| Compound | Space group | experimental value | Functional | Remark | Result |
|---|---|---|---|---|---|
| VOF2 | P1, no. 1 | - | hybrid DFT (HSE06) | - | largest sphere-integrated V moment magnitude 0.79 Bohr magnetons; largest sphere-integrated O moment magnitude 0.13 Bohr magnetons |
| Sn3Ag3Se8 | R-3m, no. 166 | - | hybrid DFT (HSE06) | - | largest sphere-integrated Ag moment magnitude 0.19 Bohr magnetons |
| NiK3Rb3Br8 | R-3m, no. 166 | - | hybrid DFT (HSE06) | - | largest sphere-integrated Ni moment magnitude 1.69 Bohr magnetons |
| TiCr2LiO6 | P1, no. 1 | - | hybrid DFT (HSE06) | - | largest sphere-integrated Cr moment magnitude 2.42 Bohr magnetons |
| Ba2SmUO6 | I4/m | - | hybrid DFT (HSE06) | 4f moments left out | largest sphere-integrated U moment magnitude 0.88 Bohr magnetons |
| NbNiFrO2F4 | C2, no. 5 | - | hybrid DFT (HSE06) | - | largest sphere-integrated Ni moment magnitude 1.75 Bohr magnetons |
| Cr3O8 | C2/m, no. 12 | - | hybrid DFT (HSE06) | - | largest sphere-integrated Cr moment magnitude 1.65 Bohr magnetons |
| Mg3AgCl8 | C2/m, no. 12 | - | hybrid DFT (HSE06) | - | largest sphere-integrated Ag moment magnitude 0.42 Bohr magnetons; largest sphere-integrated Cl moment magnitude 0.12 Bohr magnetons |
| InPbAg2Cl8 | P2/m, no. 10 | - | hybrid DFT (HSE06) | - | largest sphere-integrated Ag moment magnitude 0.19 Bohr magnetons; largest sphere-integrated Cl moment magnitude 0.16 Bohr magnetons |
| IrMgSrO6 | P312, no. 149 | - | hybrid DFT (HSE06) | - | largest sphere-integrated Ir moment magnitude 0.35 Bohr magnetons |
| ZrNb3P6O24 | R3, no. 146 | - | hybrid DFT (HSE06) | - | largest sphere-integrated Nb moment magnitude 0.48 Bohr magnetons |
| TaCu2LaRa2O8 | P4/mmm, no. 123 | - | hybrid DFT (HSE06) | - | largest sphere-integrated Cu moment magnitude 0.68 Bohr magnetons |
| PdCs2F5 | P4/mmm, no. 123 | - | hybrid DFT (HSE06) | - | largest sphere-integrated Pd moment magnitude 0.56 Bohr magnetons |
| UNiPbO6 | P312, no. 149 | - | hybrid DFT (HSE06) | - | largest sphere-integrated Ni moment magnitude 1.69 Bohr magnetons |
| Pt3Cu2O8 | P-1, no. 2 | - | hybrid DFT (HSE06) | - | largest sphere-integrated Cu moment magnitude 0.71 Bohr magnetons |
| UK2Br2Cl4 | C2/m, no. 12 | - | hybrid DFT (HSE06) | - | largest sphere-integrated U moment magnitude 1.87 Bohr magnetons |
| RhFeSr2O6 | R-3, no. 148 | - | hybrid DFT (HSE06) | - | largest sphere-integrated Fe moment magnitude 3.97 Bohr magnetons; largest sphere-integrated Rh moment magnitude 1.09 Bohr magnetons; largest sphere-integrated O moment magnitude 0.23 Bohr magnetons |
| C13H13Cl2CuN3OS | P-1 | - | hybrid DFT (HSE06) | - | largest sphere-integrated Cu moment magnitude 0.70 Bohr magnetons |
| Rh2O3(II)-type Fe2O3 | - | Fe2O3 (hematite, R-3c): ordered moment = 4.9 μB (for Fe, bulk) | hybrid DFT (HSE06) | - | largest sphere-integrated Fe moment magnitude 3.96 Bohr magnetons |
| VNbO4 | P21/c, no. 14 | - | hybrid DFT (HSE06) | - | largest sphere-integrated V moment magnitude 1.51 Bohr magnetons |
| Mn5(SO3)2(SO4)(OH)4·2H2O | P21/m | - | hybrid DFT (HSE06) | - | largest sphere-integrated Mn moment magnitude 4.25 Bohr magnetons |
| BaScV2O8 | P-3m1 | - | hybrid DFT (HSE06) | - | largest sphere-integrated O moment magnitude 0.17 Bohr magnetons |
| UKCs2Br6 | Fm-3m, no. 225 | - | hybrid DFT (HSE06) | - | largest sphere-integrated U moment magnitude 2.77 Bohr magnetons |
| ErCuTe2O6Cl | P21/c, no. 14 | - | hybrid DFT (HSE06) | 4f moments left out | largest sphere-integrated Cu moment magnitude 0.75 Bohr magnetons |
| Ga2CoTeO6 | C2/c, no. 15 | - | hybrid DFT (HSE06) | - | largest sphere-integrated Co moment magnitude 2.60 Bohr magnetons |
| Rb2Ce3S6 | C2/m | - | hybrid DFT (HSE06) | - | largest sphere-integrated Ce moment magnitude 0.98 Bohr magnetons |
| Ir2FeBa4O10 | Cmc21, no. 36 | - | hybrid DFT (HSE06) | - | largest sphere-integrated Fe moment magnitude 3.78 Bohr magnetons; largest sphere-integrated Ir moment magnitude 0.49 Bohr magnetons; largest sphere-integrated O moment magnitude 0.26 Bohr magnetons |
| CuAg2HF6 | Pmn21, no. 31 | - | hybrid DFT (HSE06) | - | largest sphere-integrated Cu moment magnitude 0.79 Bohr magnetons; largest sphere-integrated Ag moment magnitude 0.33 Bohr magnetons; largest sphere-integrated F moment magnitude 0.11 Bohr magnetons |
| CrTiF6 | C2/m | - | hybrid DFT (HSE06) | - | largest sphere-integrated Cr moment magnitude 2.45 Bohr magnetons; largest sphere-integrated Ti moment magnitude 0.72 Bohr magnetons |
| Mn3AgCl8 | C2/m, no. 12 | - | hybrid DFT (HSE06) | - | largest sphere-integrated Mn moment magnitude 4.49 Bohr magnetons; largest sphere-integrated Ag moment magnitude 0.42 Bohr magnetons; largest sphere-integrated Cl moment magnitude 0.19 Bohr magnetons |
| CsFeCl3·2H2O | Pcca, no. 54 | - | hybrid DFT (HSE06) | - | largest sphere-integrated Fe moment magnitude 3.49 Bohr magnetons |
| Ta10CoBa4O30 | Imm2, no. 44 | - | hybrid DFT (HSE06) | - | largest sphere-integrated Co moment magnitude 2.65 Bohr magnetons |